Simulation summary

formula & symmetry & method & remark & result \\
\hline
HHoSiZn & #129 & r2SCAN & - & energy of formation -0.58 eV/atom \\
Th2SiN4 & Fddd & r2SCAN & without LO-TO splitting & top optical phonon 782 cm-1 \\